In the lab, TlF (Pbcm) shows a density of 8.23 g/cm³ (277 K) and a cohesive energy of 582 kJ/mol (heats of formation). Within r2SCAN+rVV10, thallium(I) fluoride (space group Pmmn, #59) is found to have a crystallographic density Dx of 8.68 g/cm^3, a formation energy ΔEcp relative to the most competing phases of 19 meV/atom and a cohesive energy (E_coh) of 3.49 eV/atom.